First-principles data

(101) surface of α-cristobalite SiO2 with a single-silanol density of 4.9 nm⁻², Cl atom (in AlClHO; bonded to Al) of the adsorbed product of the step O-AlCl2* + H2O → O-AlCl(OH)* + HCl (earlier: AlCl3 monomer binds at O-H and loses Cl as HCl), coverage 0.61 per nm² by HSE06 ΔSCF on r2SCAN+rVV10 geometries (remark: not checked against measurements; the product may have lower forms) → core-level Cl 2p3/2 binding-energy shift (relative to Cl bonded to Al in gaseous AlCl3) -1.29 eV